r2SCAN+rVV10 predicts that a (001) slab of In3SbSe3 (Pm) has a surface energy per unit area of 0.12 J m⁻².
DFT-PBEsol gives the (111) surface of ZrIrPt2 (P4/mmm) a surface energy per unit area of 2.37 J m⁻².
DFT-r2SCAN gives a (111) slab of ordered BeGeAs1.5P0.5 (C2) (remark: may be polar) a surface energy per unit area of 1.12 J m⁻².
r2SCAN+rVV10 predicts that a (111) slab of Li3VO4 (P-43m) has a surface energy per unit area of 0.91 J m⁻².
DFT-r2SCAN gives a (0001) slab of Cu5S3 (P63/mmc) a surface energy per unit area of 0.10 J m⁻².
DFT-r2SCAN gives the (331) surface of ZrCu2Zn (Fm-3m) a surface energy per unit area of 1.88 J m⁻².
r2SCAN+rVV10 predicts that a (0001) slab of Si2C2H (P-3m1) has a surface energy per unit area of 0.15 J m⁻².
r2SCAN+rVV10 predicts that the (11-1) surface of CsRb3Cd4Cl12 (Pm) has a surface energy per unit area of 0.38 J m⁻².
Measurements on GaAs (zinc-blende, F-43m) find a surface energy of 0.86 J/m² ((110) face). DFT (LDA) gives a (10-10) slab of 4H-GaAs a surface energy per unit area of 0.86 J m⁻².
DFT-r2SCAN predicts that a (010) slab of Li7Co(O2)8 (C2/m) has a surface energy per unit area of 0.56 J m⁻².
DFT-r2SCAN gives the (01-13) surface of Ca3Zr4O4 (P-3m1) a surface energy per unit area of 1.25 J m⁻².
DFT-r2SCAN predicts that a (10-1) slab of Sc3Zr4Ir4Cu3Sn3Sb4 (C2) (remark: may be polar) has a surface energy per unit area of 1.76 J m⁻².